{"compound": "reconstructed amorphous SiO2 with F", "system": "one impact of a neutral 5 eV O atom, incident along the normal, on a line that passes 0.56 Å from F 1.4 Å below the top and 0.92 Å from Si 2.3 Å below the top, slab at 0 K, at the moment of the greatest force on the projectile", "method": "r2SCAN molecular dynamics", "remark": "one trajectory, not a mean; a learned potential made the glass", "force acting on the projectile [eV/Å]": 13.0, "distance between the projectile and the nearest F atom [angstrom]": 1.24, "instantaneous penetration depth of the projectile from the topmost host atom (negative above it) [angstrom]": 1.50}
{"compound": "bare (0001) surface of β-Si3N4 in a reconstructed form", "system": "one impact of a neutral 50 eV Ar atom, incident at 55° from the normal, on a line that passes 0.82 Å from N 0.5 Å below the top and 1.53 Å from Si 1.9 Å below the top, slab at 0 K, at the moment of the greatest force on the projectile", "method": "r2SCAN molecular dynamics", "remark": "one trajectory, not a mean", "force acting on the projectile [eV/Å]": 40.5, "distance between the projectile and the nearest Si atom [angstrom]": 1.55, "instantaneous penetration depth of the projectile from the topmost host atom (negative above it) [angstrom]": 0.49, "projectile kinetic energy [eV]": 8.47}